mono-F-terminated Si(100)-(2×1) (one F bonded to each dimer atom), etch step (*Si)2SiF2 + HF(g) → (*Si)SiF3 + *SiH (HF breaking the Si-Si back bond; once the site has reacted with 1 F2), in-plane supercell area: 1.18 nm2 / rev-vdW-DF2//r²SCAN+rVV10 (remark: not checked against measurements) / E_ads before reaction (negative = bound): -0.28 eV / energy of the product relative to the separated reactants: -1.15 eV
bare Mo(110), reaction Mo(NMe2)4 → C8H23MoN4* + H* (by C-H scission; Mo(NMe2)4 = tetrakis(dimethylamido)molybdenum), 1.12 nm² cell / RPBE//r²SCAN+rVV10 (remark: r2SCAN+rVV10 missed its lab check on barriers; other bonds change too; the adsorbed molecule has a nearly broken bond) / activation barrier relative to the adsorbed state: 0.41 eV
aluminum on gallium's site with extra hydrogen near the interface of amorphous SiO2 on amorphous InGaZnO4, model 2, 4.1 Å into the a-InGaZnO4 from interface 1 / r²SCAN (remark: one site in one model; not checked against measurements) / Eb (positive if bound) vs. interstitial H 5.0 Å into amorphous InGaZnO4, EF at the valence band maximum of amorphous InGaZnO4: 0.22 eV / hydrogen binding energy with respect to interstitial H 5.0 Å into amorphous InGaZnO4 (positive = bound), Fermi level in the middle of the amorphous InGaZnO4 band gap: 0.22 eV / H dissociation energy to interstitial H 5.0 Å into a-InGaZnO4, EF at the CBM of a-InGaZnO4: 0.22 eV
amorphous mixed oxide of indium, gallium and zinc in the atomic proportions 1:3:6, O atom (bonded to 3 Ga; 2.95 Å from the defect) at interstitial H (charge +1; as a hydroxyl; nearest metals Zn at 2.4 Å, Ga at 2.5 Å, Zn at 2.6 Å, Zn at 2.8 Å and Zn at 2.9 Å) / LAK on r²SCAN geometries (remark: such values missed their lab check; a learned potential made the glass) / ¹⁷O C_Q: 5.22 MHz